First-principles data

| compound | space group | method | result |
|---|---|---|---|
| BaRuAl3 | Pm-3m | r2SCAN meta-GGA | volume per atom 22.5 A^3/atom |
| Tl2CePuSe4 | P2/m | r²SCAN+rVV10 | d_NN(Pu–Se) 2.94 Å; d_NN(Ce–Se) 2.97 Å; d_NN(Tl–Se) 3.30 Å |